DFT results

monoclinic TiTa5Ru6 in P2/m, external pressure of 3 GPa; DFT (PBE); cell volume per atom 16 Å^3/atom